Calculated properties

With the RPA on formation and cohesion (on PBEsol's orbitals), we obtain for LiCu2Ga (space group Fm-3m) a random-phase-approximation (RPA) formation energy of -0.22 eV/atom and a RPA cohesive energy of 2.86 eV/atom. Calculations on LiLuO2 (space group Pnma, #62) (temperature: 300) with self-consistent phonons (a learned potential corrected by PBEsol, on DFT's structure as the potential relaxed it when warm) yield a lowest static phonon frequency in the supercell at 300 K from SCPH with a PBEsol-corrected machine-learning potential of 35 cm⁻¹, a static frequency of the softest cell-doubling phonon at 300 K (SCPH, PBEsol-corrected potential) of 35 cm⁻¹, a static frequency ω of the lowest-lying q = 0 optical phonon at T = 300 K by SCPH on a PBEsol-corrected potential of 51 cm⁻¹, a SCPH anharmonicity parameter σ at 300 K with a PBEsol-corrected interatomic potential of 0.25, an atomic volume at 300 K from SCPH with a PBEsol-corrected machine-learning potential of 11.69 Å³/atom and a F_vib(300 K) from SCPH with a PBEsol-corrected MLIP of 34.4 meV per atom. With r2SCAN meta-GGA, we obtain for D022 MoNi3 (space group I4/mmm, #139) an enthalpy of formation of -0.03 eV/atom. With DFT (PBE), we obtain for NaMnVF6 (space group P-31c, #163) a net spin moment of 0.33 Bohr magnetons per atom.